Computed values

Within DFT-r2SCAN, Ba3W2O9 in R-3m is found to have a Vzz(W) of 12.7 ×10²¹ V/m² and a W quadrupolar asymmetry parameter ηQ of 0.00. CuMn2Fe3(PO4)6 in P1 was studied in DFT-HSE06, where its computed smallest direct band-gap energy Eg,dir equals 1.55 eV. Sr2Zn3In4Ga in P-4m2 was studied in DFT-r2SCAN, where its bandwidth of hyperbolic dispersion equals 0.00 eV and its avg. Im ε_inter for λ from 800 to 2500 nm equals 21. Ca3Zn2Ge3 in Cmcm was studied in DFT-r2SCAN, where its ε1 at 633 nm equals 16 and its imaginary part of the dielectric function at 633 nm equals 27. Within r²SCAN+rVV10, C26H22Bi2Br6S4 in P-1 is found to have an electron effective mass m* of 1.40 m0. Sr5PdAg2 in Pbam was studied in DFT-r2SCAN, where its number of electrons in occupied 4d states per Pd atom equals 9.7, its normalized first moment of the occupied Pd 4d projected density of states about EF equals -3.00 eV, its number of electrons in occupied 4d states per Ag atom equals 9.9 and its normalized first moment of the occupied Ag 4d projected density of states about EF equals -4.90 eV. Within r²SCAN+rVV10, Sr6NiIr in C2/m is found to have a ρλ figure of merit along the worst transport axis of 58.5 ×10⁻¹⁶ Ω m² and a current spin polarization of 1 %. Within DFT-r2SCAN, SrMo6Se4S4 in P1 is found to have a Sr 4d partial density of states at the Fermi level per eV per Sr atom of 0.042, a Mo 4d partial density of states at the Fermi level per eV per Mo atom of 0.31, a Se 4p partial density of states at the Fermi level per eV per Se atom of 0.12 and a S 3p partial density of states at the Fermi level per eV per S atom of 0.11. Within DFT-r2SCAN, Pt6InBi in P4/mmm is found to have a number of electrons in occupied 6s states per Bi atom of 1.8, a normalized first moment of the occupied Bi 6s projected density of states about EF of -11.61 eV, a number of electrons in occupied 6p states per Bi atom of 2.8 and a normalized first moment of the occupied Bi 6p projected density of states about EF of -5.70 eV. Within DFT-r2SCAN, Hf4C2As in Cmcm is found to have an interband contribution to ε2 at 3 eV of 11 and an interband contribution to ε2 at 5 eV of 9.6. Cu5IrCl12 in C2/m was studied in r²SCAN+U+rVV10, where its atomic volume equals 20.7 Å³ per atom. Within r²SCAN+rVV10, GaNb4Te8 in R3m is found to have a pressure derivative of the band gap of -33.7 meV/GPa, a computed slope of Eg versus the natural logarithm of volume of 2.08 eV, a computed hydrostatic deformation potential of the lowest direct gap (dE/d ln V) of 2.06 eV, a d ln M/d ln V of 4.28 and a bulk modulus of 61.8 GPa. Within DFT-r2SCAN, Zr5Pd in P4/mmm is found to have a Vzz(Pd) of -5.02 ×10²¹ V/m², a Pd quadrupolar asymmetry parameter ηQ of 0.00, an unsigned quadrupole coupling constant (QCC) of Pd of 80.0 MHz and a highest NQR transition frequency for Pd of 24.0 MHz. NiPtZnAl in P4mm was studied in DFT-r2SCAN, where its ΔHf equals -0.65 eV/atom. Within r²SCAN+rVV10, Ba4As3 in I-43d is found to have a shear modulus G of 15.1 GPa, a Young's modulus E of 39.6 GPa, a Poisson's coefficient ν of 0.31, a calculated density of 5.28 g cm⁻³, a bulk modulus of 35.0 GPa and a universal anisotropy index A^U of 0.57. Within DFT-r2SCAN, Sr2Pb2DyCu3O8 in P4/mmm is found to have a calculated density of 7.81 g cm⁻³.